DFT results

Q: What does r²SCAN give for KEu2Si4O10F [P21/c]?
A: The calculated direct band gap is 0.15 eV.

Q: What does HSE give for monoclinic CaVF5 [P21/c, no. 14]?
A: The calculated direct band gap is 3.78 eV.

Q: What does HSE give for C2H9Cl2NNiO4 [P21]?
A: The calculated direct band gap is 5.53 eV.

Q: What does r²SCAN give for trigonal Cs3Rb2CeF9 [P-3m1, no. 164]?
A: The calculated direct band gap is 1.91 eV.

Task: estimate the HSE result for Rb3Ca2US6 [C2/m].
Answer: calculated direct band gap 3.02 eV

Task: estimate the HSE result for tetragonal Rb2Mg2InBr7 [I4/mmm, no. 139].
Answer: calculated direct band gap 4.83 eV and calculated E_gap with SO coupling 4.34 eV

Task: estimate the HSE result for orthorhombic Na2CaCdAs2 [Pmc21, no. 26].
Answer: calculated direct band gap 0.87 eV and calculated E_gap with SO coupling 0.79 eV

Q: What does r²SCAN give for trigonal HgScPuO6 [P-31c, no. 163]?
A: The calculated direct band gap is 1.69 eV and the calculated E_gap with SO coupling is 1.07 eV.

Task: estimate the HSE result for tetragonal Sr2Ca2Bi2Se [I4/mmm, no. 139].
Answer: calculated direct band gap 0.95 eV, calculated E_gap with SO coupling 0.47 eV and calculated min. direct gap (incl. SOC) 0.47 eV

Q: What does r²SCAN give for triclinic HgRu(SO4)2 [P-1, no. 2]?
A: The calculated direct band gap is 0.49 eV and the calculated E_gap with SO coupling is 0.43 eV.

Task: estimate the HSE result for defect chalcopyrite mercury gallium selenide [I-4, no. 82].
Answer: calculated direct band gap 1.90 eV, calculated E_gap with SO coupling 1.75 eV and calculated min. direct gap (incl. SOC) 1.75 eV
In experiments on it, the smallest direct gap is 1.95 eV (thiogallate, 300 K, optical) and the band gap is 1.95 eV (single crystal, photoelectric measurements).

Task: estimate the HSE result for monoclinic Eu2Mn(BO3)2 [C2/m, no. 12].
Answer: calculated direct band gap 2.24 eV

Q: What does HSE give for tetragonal RbLi2NbS4 [I-42m, no. 121]?
A: The calculated direct band gap is 3.07 eV and the calculated E_gap with SO coupling is 3.06 eV.

Q: What does r2SCAN+U give for monoclinic Ca2CrO3(PO4) [Cm, no. 8]?
A: The calculated direct band gap is 0.70 eV.

Task: estimate the HSE result for trigonal KMnAsCl6 [P312, no. 149].
Answer: calculated direct band gap 4.40 eV

Q: What does HSE give for rhombohedral BaAcSbTe [R3m, no. 160]?
A: The calculated direct band gap is 1.35 eV, the calculated E_gap with SO coupling is 0.79 eV and the calculated min. direct gap (incl. SOC) is 1.17 eV.

Task: estimate the HSE result for cubic K2NaIrH6 [Fm-3m, no. 225].
Answer: calculated direct band gap 3.89 eV, calculated E_gap with SO coupling 3.53 eV and calculated min. direct gap (incl. SOC) 3.55 eV

Q: What does HSE give for monoclinic Rb2BaO2 [P21/c, no. 14]?
A: The calculated direct band gap is 2.92 eV and the calculated E_gap with SO coupling is 2.91 eV.

Task: estimate the HSE result for C20H22O4 [C2].
Answer: calculated direct band gap 2.89 eV and calculated E_gap with SO coupling 2.87 eV

Task: estimate the HSE result for rhombohedral Na3SnCl6 [R3, no. 146].
Answer: calculated direct band gap 1.05 eV and calculated E_gap with SO coupling 0.97 eV

Task: estimate the HSE result for Ca2CeThN4 [P2/m].
Answer: calculated direct band gap 2.20 eV, calculated E_gap with SO coupling 1.95 eV and calculated min. direct gap (incl. SOC) 1.95 eV

Q: What does HSE give for orthorhombic Ba3ThS7 [Imm2, no. 44]?
A: The calculated direct band gap is 2.91 eV, the calculated E_gap with SO coupling is 2.88 eV and the calculated min. direct gap (incl. SOC) is 2.91 eV.

Q: What does r²SCAN give for RbHo(SeO4)2 [P-3] (remark: 4f levels left out)?
A: The calculated direct band gap is 4.88 eV.

Task: estimate the HSE result for orthorhombic SrLaCuAlO5 [Pbcm, no. 57].
Answer: calculated direct band gap 2.95 eV